Compound & Space group & Case & Method & Remark & Result \\
\hline
Cu3AsS4 & P-43m & In substituting for As, 1 in 4 & PBEsol & - & DOS within ~0.4 eV of EF 0.431 states/eV per atom \\
Co8Hf & I4/mmm, #139 & - & r2SCAN & - & DOS within ~0.4 eV of EF 0.815 states/eV per atom; degree of spin polarisation around EF -68.56 %; maximum local spin moment 1.782 μB \\
Hf3S10TaZr & P3m1, #156 & - & mTASK & - & DOS within ~0.4 eV of EF 0.156 states/eV per atom \\
CoGa3Ge2La3 & P31m, #157 & - & LDA & - & DOS within ~0.4 eV of EF 0.496 states/eV per atom; maximum local spin moment 0.000 μB \\
Ge8Mo2RuTa & Pm, #6 & neutral vacancy on the germanium sublattice (site 6 of 8), 24-atom cell & r2SCAN & - & DOS within ~0.4 eV of EF 0.385 states/eV per atom \\
Ge2SbTi5 & I4/mcm, #140 & - & v2-sregTM & - & DOS within ~0.4 eV of EF 0.997 states/eV per atom \\
AuMg4Rh & P2/m, #10 & - & r2SCAN & - & DOS within ~0.4 eV of EF 0.386 states/eV per atom; Mg2Rh–Mg2Au mixing energy (I4/mmm endmembers as reference) 26.66 meV/atom \\
Ge2Pt3SiTi3 & P-62m, #189 & - & r2SCAN & doubtful: the average over energy may be far from the value at the Fermi level itself, and can even change the other way & DOS within ~0.4 eV of EF 0.602 states/eV per atom \\
Rh3Sc2Sn2 & R3m, #160 & bismuth substitutional on tin (11-fold site), 1 in 8 & r2SCAN & - & DOS within ~0.4 eV of EF 0.327 states/eV per atom \\
Cr3Co5 & Cmmm & - & PBEsol+SOC & - & DOS within ~0.4 eV of EF 1.595 states/eV per atom; maximum local spin moment 0.009 μB \\
F2Rb & I4/mmm, #139 & - & r2SCAN & doubtful: the average over energy may be far from the value at the Fermi level itself, and can even change the other way & DOS within ~0.4 eV of EF 0.867 states/eV per atom \\
Al3Co2Pt & P2/m, #10 & - & PBEsol & - & DOS within ~0.4 eV of EF 0.462 states/eV per atom; polycrystalline shear modulus in the Voigt-Reuss-Hill approximation 98.85 GPa; Young's modulus E in the Hill approximation 253.9 GPa; ν (Hill average) 0.284; polycrystalline longitudinal sound velocity 6.091 km/s; speed of sound (shear waves, polycrystal) 3.345 km/s \\
IrSn & P-3m1, #164 & - & optB88-vdW & - & DOS within ~0.4 eV of EF 0.432 states/eV per atom \\
Mo2Te8VW & P1, #1 & - & PBEsol & - & DOS within ~0.4 eV of EF 0.440 states/eV per atom; maximum local spin moment 0.000 μB \\
B6Nb7S & C2, #5 & middle pair & PBEsol & - & DOS within ~0.4 eV of EF 0.378 states/eV per atom \\
FeLaSi3 & I4mm, #107 & neutral vacancy on the iron sublattice, 25-atom cell & HSE06 & - & DOS within ~0.4 eV of EF 0.298 states/eV per atom \\